Simulation summary

the clean Al(111) surface after uptake of 14.5 Br atoms/nm² (0.83 nm² surface cell) was studied in r2SCAN+rVV10 (remark: a rebuilt layer, which a real surface needn't reach; from a provisional projection), where its mean ICOHP in the starting surface of the aluminum–aluminum back bonds that remain intact, surface Al subsequently bonded to 1 added Br equals -1.92 eV and its mean ICOHP of remaining aluminum–aluminum back bonds after the modification at surface Al attached to 1 added Br equals -2.03 eV.
Within r2SCAN+rVV10, restructured a-Al2O3 with OH groups after adsorption of 3.6 HF molecules per nm² (1.11 nm² surface cell) (remark: a rebuilt layer, which a real surface needn't reach; from a provisional projection; one patch of a glass that a learned potential made) is found to have an avg. ICOHP (O–Al back bonds, intact), before modification, surface O binding 1 added H of -4.98 eV and a post-modification mean ICOHP of surviving back bonds to Al at surface O bonded to 1 added H of -4.67 eV.
Within r2SCAN+rVV10, initially unpassivated NiAl(110) with chlorine adsorbed to an areal density of 17.3 atoms/nm² (0.92 nm² surface cell) (remark: a rebuilt layer, which a real surface needn't reach; from a provisional projection) is found to have an avg. ICOHP (Ni–Al back bonds, intact), before modification, surface Ni binding 1 added Cl of -1.54 eV and a post-modification mean ICOHP of surviving back bonds to Al at surface Ni bonded to 1 added Cl of -1.65 eV.
initially bare RuAl(110), after adsorbing 4.0 S per nm² (1.00 nm² cell) was studied in r2SCAN+rVV10 (remark: from a provisional projection; r2SCAN+rVV10's magnetism here may be an artefact), where its avg. ICOHP (Ru–Al back bonds, intact), before modification, surface Ru binding 1 added S equals -1.94 eV and its post-modification mean ICOHP of surviving back bonds to Al at surface Ru bonded to 1 added S equals -1.76 eV.